{"formula": "methylated amorphous SiO2 (a model of SiOCH), with 2.8 Si-CH3 and 1.4 OH per nm²", "case": "pentanenitrile adsorbed, 1.45 nm² cell, gas at 10 Pa", "xc": "transition-state theory on r²SCAN+rVV10", "remark": "not checked against measurements; one patch of a glass that a learned potential made; the slab may have a lower form", "base-10 logarithm of the equilibrium fractional coverage of the intact adsorbate at 250 °C, without reactions": -5.6}